Simulation summary

1. AlN(0001) with a 3:4 F:top-layer Al ratio, after substitution of 3.0 N nm⁻² by 3 F apiece, 1.00 nm² cell: r²SCAN+rVV10 (remark: a rebuilt layer, which a real surface needn't reach; the polar slab has an unscreened field) ⟨Q_Bader⟩ for added F bound to 2 Al, the highest of which is more than 0.6 Å above it -0.92 e, average F-Al bond length for added F bonded to 2 Al (at least one of them more than 0.6 Å above the F) 1.842 Å